We ran DFT (r2SCAN) on Sm2Pt3Ge5 (Ibam, no. 72) and found that its average net Bader charge per Sm atom is 1.64 e, its average net Bader charge per Pt atom is -1.19 e and its average net Bader charge per Ge atom is 0.06 e. When Y4Rh3Au (P4/mmm, no. 123) is calculated with DFT (r2SCAN), the L* (CIELAB colour) is 72, the a* coordinate in CIELAB color space is 4, the CIELAB b* is 8 and the C* (CIELAB color) is 9. We ran DFT (r2SCAN) on Ba2SrGa2Si2 (Immm, no. 71) and found that its partial DOS of Ba 5d states at EF per eV and Ba atom is 0.43, its partial DOS of Sr 4d states at EF per eV and Sr atom is 0.37, its partial DOS of Ga 4s states at EF per eV and Ga atom is 0.026, its partial DOS of Ga 4p states at EF per eV and Ga atom is 0.19 and its partial DOS of Si 3p states at EF per eV and Si atom is 0.12. We ran DFT (r2SCAN) on BaMgIrO6 (P312, no. 149) and found that its magnitude of the spin contribution to the iridium magnetic moment in the presence of SOC is 0.27 μB. We ran r²SCAN+U on CrVO3 (P1, no. 1) and found that its ΔEf is -2.44 eV/atom. When YScO3 (R-3, no. 148) is calculated with r²SCAN + spin-orbit coupling, the VB spin splitting is 0.00 meV, the VB spin-splitting coefficient α is 0.00 eV Å, the spin-splitting energy ΔE (CB) is 0.00 meV and the spin-splitting parameter α of the conduction band is 0.00 eV Å. When La2CuSn3 (Fmmm, no. 69) is calculated with DFT (r2SCAN), the average volume per atom is 27.4 A^3/atom. We ran r²SCAN shifted to the HSE06 gap on Cs3NaBe2F8 (P-3m1) and found that its long-wavelength index of refraction is 1.46, its optical permittivity ε_opt is 2.13, its real part of the complex refractive index at 589 nm is 1.47, its Δn (long-wavelength limit) is 0.003, its birefringence (λ = 589 nm) is 0.003 and its Abbe number (νd) is 97. We ran DFT (r2SCAN) on Fe3RhIr12 (P4/mmm, no. 123) and found that its average volume per atom is 13.9 A^3/atom. We ran DFT (r2SCAN) on LaYNi3 (Cmcm, no. 63) and found that its partial DOS of La 5d states at EF per eV and La atom is 0.78, its partial DOS of La 4f states at EF per eV and La atom is 0.061, its partial DOS of Y 4d states at EF per eV and Y atom is 0.58 and its partial DOS of Ni 3d states at EF per eV and Ni atom is 0.68. When Cs2BaThSe4 (P2/m, no. 10) is calculated with r²SCAN+rVV10 shifted to the HSE06 gap, the long-wavelength index of refraction is 2.19, the optical permittivity ε_opt is 4.80, the real part of the complex refractive index at 589 nm is 2.33, the Δn (long-wavelength limit) is 0.097, the birefringence (λ = 589 nm) is 0.130 and the threshold energy for direct absorption of 1 per micrometer is 3.19 eV. We ran DFT (r2SCAN) on Ni3AlSi2 (P-3m1, no. 164) and found that its DOS at the Fermi level is 0.22 per eV per atom. We ran r²SCAN+rVV10 on K2TiS3 (C2/c) and found that its energy offset between the first and second valence bands is 0.11 eV. When KTaP2O6(P2O7) (P212121, no. 19) is calculated with hybrid DFT (HSE06), the computed band gap Eg is 5.47 eV. We ran r²SCAN+rVV10 on C2H5CdN3O5S (P-1) and found that its energy above hull (E_hull) is 146 meV/atom, its E_coh per atom is 4.30 eV/atom and its density is 2.62 g/cc. When Sr2Pt3In4 (P-62m, no. 189) is calculated with DFT (r2SCAN), the Pt 5d orbital occupancy per atom is 9.2, the centroid of the occupied Pt 5d PDOS (EF = 0) is -3.10 eV, the In 5s orbital occupancy per atom is 1.3, the centroid of the occupied In 5s PDOS (EF = 0) is -5.71 eV, the In 5p orbital occupancy per atom is 2.2 and the centroid of the occupied In 5p PDOS (EF = 0) is -3.00 eV. When NaBrO3 (P213, no. 198) is calculated with DFT (r2SCAN), the energy above hull (E_hull) is 127 meV/atom, the E_coh per atom is 2.80 eV/atom and the density is 3.38 g/cc. Experimentally, it has a density of 3.34 g/cm³ (290.7 K). When Y3Al3Si2 (Cmcm, no. 63) is calculated with DFT (r2SCAN), the shear modulus μ is 52.1 GPa, the Young's modulus E is 128 GPa, the Poisson's ratio (μ) is 0.23, the density is 3.89 g/cc, the K is 77.8 GPa and the A^U is 0.46. We ran r²SCAN+rVV10 on Cs2RbInSb2 (Ibam, no. 72) and found that its main component Vzz of the EFG tensor at Sb is -26.3 ×10²¹ V/m², its asymmetry parameter η of the Sb EFG tensor is 0.17, its magnitude of e²qQ/h at the Sb site is 346 MHz and its highest NQR transition frequency for Sb is 103 MHz. We ran DFT (r2SCAN) on La6Au5Zn (Immm, no. 71) and found that its width of the photon-energy range with hyperbolic dispersion is 0.00 eV and its absorptive part ε2 of the interband dielectric function averaged from 800 to 2500 nm is 28. We ran DFT (r2SCAN) on AlTa3(PO4)6 (R3, no. 146) and found that its average net Bader charge per Al atom is 2.64 e, its average net Bader charge per Ta atom is 3.18 e, its average net Bader charge per P atom is 3.93 e and its average net Bader charge per O atom is -1.49 e. When Cs2RbPaF8 (I-4m2, no. 119) is calculated with r²SCAN shifted to the HSE06 gap, the threshold energy for direct absorption of 1 per micrometer is 6.78 eV, the computed optical absorption onset relative to Eg is 0.03 eV, the threshold energy for direct absorption of 10 per micrometer is 6.97 eV, the linear absorption coefficient (direct transitions, 589 nm) is 0.00 per μm and the maximum theoretical PV efficiency for a 0.5-micrometer-thick absorber (direct absorption only) is 0.0 %. When Ti4GeAs7 (Pm, no. 6) is calculated with DFT (r2SCAN), the average volume per atom is 16.8 A^3/atom. When Fr2PSe5 (P-1, no. 2) is calculated with r²SCAN+rVV10, the main component Vzz of the EFG tensor at P is 3.26 ×10²¹ V/m² and the asymmetry parameter η of the P EFG tensor is 0.45.